According to GGA-PBEsol, Y2SSe2 [Immm] (remark: without LO-TO splitting) has a highest phonon wavenumber at q = 0 (without LO–TO splitting) of 266 1/cm. At the PET-MAD-S 1.6 (machine-learned potential) level, Sc2PdGa3 [P3m1] (remark: without LO-TO splitting) shows a highest phonon wavenumber at q = 0 (without LO–TO splitting) of 242 1/cm.